Computed values

We ran PBEsol on HSE06 geometries on the Zr_Si–Fᵢ pair in low quartz (silicon(IV) oxide) (charge 0, spin 1/2, about C1 symmetry, nucleus: O with 2 Si at 1.61 Å, 2.42 Å from the atom with the most spin) and found that its ¹⁷O A_iso is -4.37 MHz, its ¹⁷O anisotropic HFCC A_aniso (A∥ = A_iso + 2A_aniso) is -12.7 MHz, its ¹⁷O C_Q is -3.91 MHz and its net unpaired spin inside the atomic Voronoi polyhedron is 0.074 electrons.